Relaxed structures from a DFT study of Pb on Ge's site at the 30° Shockley partial in Ge (Fd-3m)

They can include metastable forms and reference structures, such as a clean host or a free molecule. Learned potentials proposed many of the starting structures, and made any amorphous part.

The defect in the dipole's cell (Ge575Pb), relaxed in r2SCAN:
576
Lattice="21.4749 -19.7064 0.976 20.3655 19.7064 -0.8394 0 0 16.0607" pbc="T T T"
Ge 12.515 9.422 -0.342
Ge 28.77 10.256 -0.279
Ge 17.227 6.141 -0.165
Ge 26.494 6.962 -0.189
Ge 26.472 9.411 -0.197
Ge 14.856 10.233 -0.217
Ge 14.886 12.704 -0.192
Ge 21.943 2.858 -0.055
Ge 17.28 3.683 -0.097
Ge 24.245 3.684 -0.082
Ge 24.189 6.138 -0.136
Ge 19.548 6.956 -0.135
Ge 19.527 9.414 -0.15
Ge 21.847 10.232 -0.145
Ge 21.855 12.691 -0.114
Ge 17.225 13.514 -0.124
Ge 24.17 13.512 -0.141
Ge 24.209 15.969 -0.074
Ge 17.283 15.976 -0.043
Ge 19.623 16.807 -0.02
Ge 19.745 -0.418 0.083
Ge 15.199 0.404 0.071
Ge 22.043 0.403 0.06
Ge 12.934 -0.429 0.152
Ge 12.969 -2.899 0.286
Ge 26.878 -2.866 0.259
Ge 29.302 -6.98 0.416
Ge 31.473 -3.656 0.405
Ge 10.747 -6.301 0.461
Ge 31.627 -6.128 0.51
Ge 10.741 -3.894 0.46
Ge 8.41 -7.02 0.586
Ge 6.144 -2.895 0.703
Pb 34.005 -2.836 0.87
Ge 6.203 -0.41 0.879
Ge 3.947 0.427 0.979
Ge 41.294 -0.427 1.115
Ge 39.01 0.417 1.178
Ge 4.232 2.886 1.204
Ge 6.602 3.687 1.282
Ge 34.284 -0.219 1.397
Ge 6.647 6.153 1.367
Ge 34.565 3.774 1.504
Ge 34.585 6.212 1.545
Ge 8.997 6.939 1.578
Ge 11.347 10.271 1.635
Ge 32.243 3.043 1.733
Ge 13.713 6.135 1.743
Ge 29.957 7.016 1.676
Ge 29.942 9.454 1.697
Ge 9.6 -0.652 1.794
Ge 11.434 2.81 1.751
Ge 13.755 3.67 1.829
Ge 27.667 6.156 1.806
Ge 16.043 6.954 1.825
Ge 16.032 9.417 1.806
Ge 25.315 10.226 1.82
Ge 25.315 12.676 1.846
Ge 18.459 2.86 1.935
Ge 25.419 2.865 1.925
Ge 20.771 3.679 1.94
Ge 27.711 3.702 1.86
Ge 20.715 6.135 1.882
Ge 23.027 6.953 1.872
Ge 23.004 9.408 1.859
Ge 18.361 10.234 1.855
Ge 18.379 12.696 1.889
Ge 20.705 13.516 1.905
Ge 30.1 -0.389 2.013
Ge 25.551 0.409 2.015
Ge 20.758 15.976 1.98
Ge 23.08 16.806 1.958
Ge 16.286 -0.42 2.132
Ge 23.251 -0.419 2.057
Ge 11.749 0.384 2.132
Ge 18.586 0.406 2.088
Ge 18.762 -16.813 2.198
Ge 21.086 -15.986 2.175
Ge 21.138 -13.527 2.249
Ge 21.063 -3.691 2.206
Ge 16.42 -2.875 2.223
Ge 23.374 -2.873 2.209
Ge 16.527 -12.681 2.31
Ge 23.464 -12.71 2.264
Ge 16.525 -10.232 2.334
Ge 23.478 -10.248 2.295
Ge 18.837 -9.417 2.293
Ge 25.807 -9.435 2.341
Ge 18.811 -6.963 2.278
Ge 25.793 -6.971 2.32
Ge 14.172 -6.163 2.347
Ge 21.124 -6.147 2.266
Ge 14.128 -3.71 2.291
Ge 28.05 -3.679 2.327
Ge 28.12 -6.147 2.398
Ge 9.582 -3.009 2.433
Ge 30.363 -2.825 2.395
Ge 32.223 0.699 2.379
Ge 30.492 -10.281 2.506
Ge 11.895 -9.457 2.459
Ge 11.881 -7.019 2.481
Ge 32.841 -6.945 2.565
Ge 7.256 -6.216 2.613
Ge 7.278 -3.778 2.656
Ge 35.208 -6.197 2.804
Ge 7.578 0.375 2.802
Ge 35.328 -3.751 3.002
Ge 37.653 -2.899 2.979
Ge 2.832 -0.427 2.98
Ge 0.548 0.416 3.043
Ge 37.899 -0.432 3.186
Ge 35.66 0.45 3.316
Ge 7.801 2.823 3.271
Ge 35.709 2.923 3.473
Ge 10.176 6.079 3.622
Ge 33.429 7.02 3.573
Ge 10.172 3.583 3.684
Ge 31.091 3.912 3.711
Ge 31.088 6.313 3.704
Ge 12.511 6.936 3.723
Ge 12.517 9.421 3.675
Ge 28.788 10.239 3.736
Ge 26.506 6.967 3.823
Ge 26.479 9.418 3.817
Ge 14.861 10.217 3.811
Ge 14.886 12.681 3.844
Ge 14.95 2.853 3.881
Ge 28.87 2.894 3.867
Ge 17.273 3.675 3.92
Ge 24.254 3.682 3.93
Ge 17.22 6.135 3.851
Ge 24.201 6.138 3.876
Ge 19.543 6.953 3.88
Ge 19.528 9.412 3.864
Ge 21.847 10.233 3.869
Ge 21.863 12.692 3.899
Ge 17.221 13.512 3.903
Ge 24.181 13.513 3.871
Ge 24.23 15.973 3.935
Ge 28.906 0.421 3.993
Ge 21.951 2.86 3.957
Ge 17.304 15.975 4.003
Ge 19.631 16.806 4.015
Ge 19.794 -0.416 4.085
Ge 26.639 -0.413 4.076
Ge 15.073 0.401 4.119
Ge 22.092 0.406 4.062
Ge 22.22 -16.817 4.174
Ge 17.646 -15.963 4.234
Ge 24.56 -15.988 4.196
Ge 17.591 -3.695 4.231
Ge 24.542 -3.697 4.247
Ge 19.893 -2.871 4.202
Ge 12.766 -0.455 4.231
Ge 17.677 -13.51 4.298
Ge 24.619 -13.526 4.275
Ge 19.991 -12.695 4.267
Ge 26.959 -12.715 4.34
Ge 19.994 -10.239 4.297
Ge 22.313 -9.425 4.299
Ge 15.344 -6.969 4.342
Ge 22.289 -6.967 4.284
Ge 24.61 -6.154 4.311
Ge 17.649 -6.148 4.287
Ge 12.971 -2.902 4.307
Ge 26.85 -2.863 4.29
Ge 13.068 -10.258 4.435
Ge 26.985 -10.245 4.363
Ge 15.367 -9.418 4.352
Ge 29.332 -6.948 4.432
Ge 29.325 -9.432 4.484
Ge 10.7 -6.171 4.485
Ge 31.672 -6.095 4.533
Ge 10.684 -3.708 4.491
Ge 31.692 -3.602 4.456
Ge 8.407 -7.02 4.602
Ge 6.188 -2.925 4.709
Ge 6.401 -0.458 4.824
Ge 34.084 -2.855 4.911
Ge 4.1 0.408 4.942
Ge 32.308 0.656 4.936
Ge 41.235 -0.426 5.18
Ge 4.256 2.877 5.207
Ge 34.446 -0.412 5.264
Ge 38.95 0.417 5.255
Ge 6.617 3.679 5.276
Ge 6.658 6.15 5.371
Ge 34.585 3.797 5.495
Ge 32.291 3.007 5.61
Ge 34.59 6.229 5.559
Ge 9.003 6.939 5.587
Ge 29.949 7.029 5.75
Ge 29.94 9.463 5.745
Ge 11.348 10.27 5.652
Ge 11.403 2.792 5.781
Ge 13.737 3.65 5.85
Ge 13.703 6.121 5.763
Ge 27.661 6.159 5.83
Ge 16.039 6.937 5.846
Ge 16.035 9.399 5.825
Ge 25.314 10.223 5.835
Ge 30.264 -0.362 5.923
Ge 18.465 2.859 5.946
Ge 25.412 2.868 5.95
Ge 27.703 3.705 5.871
Ge 20.718 6.135 5.893
Ge 23.03 6.952 5.882
Ge 23.004 9.406 5.872
Ge 18.363 10.225 5.871
Ge 18.387 12.687 5.902
Ge 25.311 12.672 5.867
Ge 20.713 13.512 5.917
Ge 20.774 3.679 5.952
Ge 20.781 15.972 5.995
Ge 23.101 16.807 5.969
Ge 16.323 -0.422 6.096
Ge 23.223 -0.419 6.105
Ge 18.614 0.406 6.069
Ge 25.513 0.412 6.079
Ge 18.758 -16.814 6.224
Ge 21.083 -15.983 6.199
Ge 21.056 -3.692 6.226
Ge 16.423 -2.877 6.229
Ge 23.364 -2.873 6.231
Ge 21.135 -13.523 6.268
Ge 16.533 -12.677 6.32
Ge 23.461 -12.701 6.283
Ge 16.526 -10.229 6.35
Ge 23.481 -10.24 6.311
Ge 18.837 -9.416 6.31
Ge 18.808 -6.963 6.299
Ge 25.804 -6.959 6.333
Ge 21.12 -6.147 6.285
Ge 14.133 -3.713 6.312
Ge 28.1 -3.66 6.321
Ge 11.574 0.357 6.255
Ge 11.895 -9.459 6.447
Ge 25.812 -9.425 6.358
Ge 11.885 -7.024 6.444
Ge 14.177 -6.166 6.355
Ge 28.137 -6.133 6.408
Ge 30.438 -2.8 6.381
Ge 30.495 -10.28 6.52
Ge 32.841 -6.949 6.586
Ge 7.249 -6.222 6.634
Ge 9.551 -2.998 6.582
Ge 7.258 -3.786 6.704
Ge 35.188 -6.162 6.807
Ge 35.229 -3.689 6.922
Ge 2.904 -0.424 6.938
Ge 7.393 0.414 6.927
Ge 37.593 -2.886 6.978
Ge 0.619 0.418 7.014
Ge 37.744 -0.416 7.245
Ge 9.529 -0.646 7.258
Ge 7.765 2.847 7.304
Ge 35.44 0.452 7.367
Ge 35.656 2.92 7.482
Ge 10.168 6.085 7.64
Ge 33.43 7.021 7.589
Ge 10.154 3.591 7.706
Ge 31.155 3.708 7.7
Ge 31.137 6.17 7.705
Ge 12.507 6.936 7.739
Ge 12.517 9.419 7.688
Ge 26.493 6.963 7.842
Ge 26.472 9.412 7.834
Ge 14.858 10.228 7.812
Ge 28.769 10.259 7.755
Ge 14.885 12.699 7.837
Ge 29.071 0.446 7.949
Ge 14.965 2.851 7.893
Ge 28.868 2.895 7.875
Ge 17.282 3.676 7.934
Ge 24.243 3.685 7.948
Ge 17.231 6.131 7.865
Ge 24.188 6.139 7.894
Ge 19.55 6.952 7.895
Ge 19.532 9.41 7.881
Ge 21.85 10.23 7.885
Ge 21.86 12.688 7.917
Ge 17.225 13.514 7.906
Ge 24.174 13.511 7.889
Ge 21.941 2.859 7.975
Ge 17.289 15.977 7.987
Ge 24.22 15.968 7.956
Ge 19.63 16.807 8.011
Ge 19.743 -0.418 8.114
Ge 26.763 -0.411 8.057
Ge 15.199 0.403 8.101
Ge 22.041 0.404 8.089
Ge 22.238 -16.816 8.183
Ge 24.575 -15.989 8.201
Ge 17.579 -3.693 8.248
Ge 19.879 -2.872 8.218
Ge 12.934 -0.43 8.182
Ge 17.616 -15.981 8.252
Ge 17.661 -13.521 8.315
Ge 24.627 -13.527 8.283
Ge 19.98 -12.703 8.285
Ge 26.967 -12.722 8.349
Ge 19.993 -10.244 8.312
Ge 22.313 -9.425 8.315
Ge 22.295 -6.966 8.297
Ge 17.636 -6.148 8.304
Ge 24.618 -6.149 8.323
Ge 24.563 -3.689 8.252
Ge 12.969 -2.9 8.316
Ge 26.886 -2.864 8.289
Ge 26.988 -10.25 8.376
Ge 15.359 -9.425 8.369
Ge 15.331 -6.976 8.361
Ge 29.328 -6.947 8.448
Ge 13.048 -10.24 8.453
Ge 29.325 -9.432 8.497
Ge 10.747 -6.299 8.492
Ge 31.664 -6.09 8.549
Ge 10.741 -3.894 8.49
Ge 31.668 -3.592 8.482
Ge 8.409 -7.018 8.618
Ge 6.151 -2.894 8.733
Ge 34.04 -2.832 8.906
Ge 6.206 -0.409 8.909
Ge 3.951 0.429 9.009
Ge 41.296 -0.426 9.145
Ge 39.011 0.417 9.208
Ge 4.235 2.887 9.235
Ge 6.603 3.688 9.312
Ge 34.264 -0.385 9.389
Ge 6.649 6.155 9.397
Ge 34.563 3.771 9.534
Ge 34.583 6.21 9.575
Ge 8.998 6.94 9.607
Ge 29.955 7.014 9.708
Ge 29.942 9.453 9.73
Ge 11.348 10.267 9.665
Ge 9.601 -0.653 9.824
Ge 11.435 2.809 9.781
Ge 32.258 3.001 9.756
Ge 13.714 6.133 9.773
Ge 27.665 6.156 9.837
Ge 16.038 9.405 9.827
Ge 13.755 3.668 9.859
Ge 27.709 3.702 9.89
Ge 20.715 6.134 9.913
Ge 16.046 6.945 9.852
Ge 23.027 6.953 9.903
Ge 23.004 9.407 9.891
Ge 18.363 10.231 9.883
Ge 25.315 10.226 9.852
Ge 18.382 12.693 9.915
Ge 25.316 12.676 9.878
Ge 20.709 13.514 9.932
Ge 30.09 -0.393 10.046
Ge 25.547 0.41 10.043
Ge 18.459 2.858 9.968
Ge 25.416 2.866 9.955
Ge 20.771 3.678 9.972
Ge 20.772 15.973 10.003
Ge 23.089 16.806 9.985
Ge 23.247 -0.418 10.085
Ge 18.586 0.405 10.12
Ge 18.766 -16.816 10.228
Ge 21.088 -15.986 10.205
Ge 21.058 -3.692 10.232
Ge 23.367 -2.873 10.232
Ge 16.285 -0.42 10.163
Ge 11.749 0.383 10.162
Ge 21.138 -13.527 10.279
Ge 16.525 -12.686 10.34
Ge 23.464 -12.709 10.294
Ge 23.479 -10.247 10.324
Ge 18.834 -9.419 10.323
Ge 18.809 -6.965 10.308
Ge 25.795 -6.97 10.348
Ge 21.121 -6.148 10.295
Ge 14.126 -3.71 10.322
Ge 28.078 -3.681 10.341
Ge 16.418 -2.876 10.255
Ge 16.523 -10.236 10.364
Ge 25.809 -9.434 10.371
Ge 14.171 -6.163 10.378
Ge 28.123 -6.147 10.427
Ge 30.402 -2.822 10.415
Ge 32.239 0.642 10.392
Ge 30.493 -10.28 10.536
Ge 11.893 -9.454 10.49
Ge 11.88 -7.017 10.512
Ge 9.584 -3.009 10.465
Ge 32.845 -6.953 10.592
Ge 7.256 -6.215 10.645
Ge 7.281 -3.777 10.689
Ge 35.196 -6.17 10.807
Ge 7.58 0.375 10.833
Ge 35.242 -3.699 10.874
Ge 37.614 -2.898 10.977
Ge 2.834 -0.428 11.009
Ge 0.55 0.416 11.072
Ge 37.894 -0.438 11.21
Ge 35.636 0.399 11.317
Ge 7.801 2.823 11.301
Ge 35.698 2.887 11.486
Ge 33.426 7.019 11.599
Ge 10.172 3.583 11.714
Ge 31.099 3.885 11.73
Ge 10.176 6.078 11.651
Ge 31.091 6.293 11.727
Ge 12.516 9.418 11.703
Ge 12.511 6.934 11.752
Ge 26.478 9.418 11.848
Ge 14.861 10.215 11.818
Ge 28.787 10.24 11.767
Ge 14.888 12.677 11.838
Ge 14.95 2.853 11.912
Ge 28.867 2.891 11.895
Ge 17.22 6.135 11.882
Ge 24.2 6.138 11.907
Ge 19.542 6.953 11.911
Ge 26.505 6.967 11.854
Ge 19.527 9.412 11.895
Ge 21.847 10.233 11.9
Ge 21.863 12.692 11.929
Ge 17.221 13.512 11.924
Ge 24.181 13.513 11.902
Ge 28.897 0.421 12.022
Ge 21.95 2.86 11.989
Ge 17.273 3.675 11.952
Ge 24.253 3.682 11.961
Ge 17.301 15.976 11.996
Ge 24.23 15.973 11.966
Ge 19.63 16.806 12.022
Ge 19.793 -0.416 12.117
Ge 26.632 -0.415 12.103
Ge 22.091 0.405 12.092
Ge 22.221 -16.818 12.204
Ge 24.56 -15.988 12.226
Ge 19.893 -2.871 12.232
Ge 15.073 0.401 12.15
Ge 17.635 -15.98 12.261
Ge 17.67 -13.523 12.327
Ge 24.619 -13.527 12.305
Ge 19.985 -12.703 12.297
Ge 19.99 -10.245 12.326
Ge 22.31 -9.429 12.328
Ge 22.286 -6.971 12.312
Ge 24.606 -6.158 12.337
Ge 17.649 -6.149 12.317
Ge 17.591 -3.696 12.261
Ge 24.538 -3.7 12.261
Ge 12.971 -2.902 12.34
Ge 26.844 -2.867 12.293
Ge 12.766 -0.455 12.262
Ge 26.958 -12.717 12.37
Ge 26.983 -10.248 12.393
Ge 15.366 -9.42 12.381
Ge 15.343 -6.971 12.372
Ge 13.066 -10.258 12.464
Ge 29.323 -9.436 12.514
Ge 29.328 -6.953 12.461
Ge 10.699 -6.17 12.517
Ge 10.683 -3.708 12.524
Ge 31.681 -3.609 12.489
Ge 8.407 -7.02 12.634
Ge 31.669 -6.102 12.556
Ge 6.188 -2.925 12.74
Ge 34.081 -2.859 12.865
Ge 6.401 -0.458 12.855
Ge 4.099 0.406 12.973
Ge 32.307 0.631 12.96
Ge 41.23 -0.428 13.204
Ge 4.254 2.875 13.238
Ge 34.446 -0.427 13.301
Ge 38.943 0.414 13.281
Ge 6.615 3.677 13.307
Ge 6.655 6.146 13.401
Ge 34.582 3.789 13.508
Ge 32.291 2.986 13.638
Ge 34.588 6.223 13.58
Ge 9.001 6.935 13.616
Ge 11.345 10.266 13.68
Ge 11.403 2.793 13.812
Ge 13.702 6.123 13.794
Ge 29.951 7.022 13.771
Ge 16.029 9.411 13.848
Ge 29.942 9.457 13.77
Ge 30.25 -0.367 13.95
Ge 13.737 3.652 13.88
Ge 27.703 3.704 13.9
Ge 20.717 6.135 13.925
Ge 27.661 6.158 13.859
Ge 16.035 6.946 13.873
Ge 23.029 6.953 13.913
Ge 23.002 9.407 13.903
Ge 18.36 10.228 13.899
Ge 25.313 10.223 13.867
Ge 18.383 12.69 13.928
Ge 25.309 12.672 13.898
Ge 20.71 13.514 13.945
Ge 18.464 2.86 13.978
Ge 25.412 2.866 13.979
Ge 20.774 3.679 13.984
Ge 20.767 15.974 14.017
Ge 23.091 16.806 13.996
Ge 16.324 -0.421 14.128
Ge 23.222 -0.421 14.135
Ge 18.614 0.407 14.101
Ge 25.512 0.41 14.11
Ge 21.08 -15.986 14.227
Ge 18.756 -16.817 14.251
Ge 21.132 -13.526 14.298
Ge 16.531 -12.681 14.348
Ge 23.458 -12.706 14.312
Ge 23.476 -10.245 14.34
Ge 18.836 -9.418 14.34
Ge 18.808 -6.964 14.328
Ge 21.12 -6.149 14.314
Ge 14.134 -3.713 14.343
Ge 21.059 -3.693 14.254
Ge 28.051 -3.675 14.329
Ge 16.425 -2.877 14.26
Ge 23.368 -2.875 14.255
Ge 11.573 0.357 14.286
Ge 16.525 -10.232 14.378
Ge 25.806 -9.433 14.387
Ge 25.794 -6.968 14.361
Ge 14.177 -6.166 14.385
Ge 28.124 -6.146 14.434
Ge 30.363 -2.814 14.372
Ge 11.896 -9.461 14.477
Ge 11.886 -7.025 14.475
Ge 30.491 -10.285 14.551
Ge 32.836 -6.954 14.609
Ge 9.549 -2.998 14.614
Ge 7.248 -6.222 14.665
Ge 7.256 -3.786 14.736
Ge 35.2 -6.204 14.807
Ge 35.306 -3.757 14.791
Ge 37.622 -2.891 14.979
Ge 2.9 -0.425 14.967
Ge 0.613 0.414 15.041
Ge 7.391 0.413 14.958
Ge 9.529 -0.646 15.288
Ge 37.74 -0.417 15.274
Ge 7.764 2.846 15.335
Ge 35.45 0.486 15.39
Ge 35.666 2.945 15.499
Ge 33.432 7.017 15.616
Ge 10.153 3.591 15.736
Ge 31.152 3.712 15.723
Ge 10.167 6.084 15.671
Ge 31.137 6.172 15.729
Ge 12.506 6.938 15.769
Ge 14.965 2.853 15.924
Ge 28.868 2.894 15.904
Ge 29.07 0.446 15.98
Ge 26.763 -0.413 16.087
Ge 22.233 -16.82 16.212
Ge 24.57 -15.994 16.231
Ge 19.885 -2.872 16.249
Ge 17.624 -15.969 16.279
Ge 17.666 -13.513 16.345
Ge 24.621 -13.534 16.312
Ge 19.983 -12.698 16.315
Ge 19.994 -10.241 16.343
Ge 22.314 -9.424 16.345
Ge 22.295 -6.966 16.328
Ge 17.638 -6.148 16.334
Ge 17.583 -3.693 16.278
Ge 24.558 -3.69 16.283
Ge 26.96 -12.733 16.379
Ge 26.975 -10.265 16.406
Ge 15.36 -9.426 16.398
Ge 15.333 -6.976 16.39
Ge 24.617 -6.15 16.354
Ge 13.05 -10.243 16.481
Ge 29.308 -9.456 16.528
